amorphous Ga-Zn oxide (Ga:Zn = 2:1), O atom (bonded to 3 Ga; 2.76 Å from the defect) at an O vacancy (charge +2; the missing O was bonded to 3 Ga and 1 Zn; nearest metals Ga at 2.4 Å, Ga at 2.4 Å, Ga at 2.5 Å, Zn at 2.7 Å and Zn at 3.0 Å)
functional: DFT (r2SCAN)
remark: not checked against measurements; a learned potential made the glass; includes a lasting rearrangement of the glass; without the cell's charged background, about 0.2 eV higher per unit of positive charge; with the core hole its sign may differ
initial-state oxygen 1s core-electron binding energy minus its mean value in the film without defects: 0.78 eV
initial-state O 1s core-level binding energy shift relative to the same atom in the defect-free structure: 0.12 eV

non-crystalline In-Ga oxide of metal composition In:Ga = 3:1, O atom (bonded to 4 In; 3.43 Å from the defect) at an O vacancy (charge +2; the missing O was bonded to 3 In; nearest metals In at 2.4 Å, In at 2.6 Å, In at 2.8 Å, In at 2.8 Å and Ga at 2.9 Å)
functional: DFT (r2SCAN)
remark: not checked against measurements; a learned potential made the glass; without the cell's charged background, about 0.2 eV higher per unit of positive charge; with the core hole its sign may differ
initial-state oxygen 1s core-electron binding energy minus its mean value in the film without defects: 0.30 eV
initial-state O 1s core-level binding energy shift relative to the same atom in the defect-free structure: 0.03 eV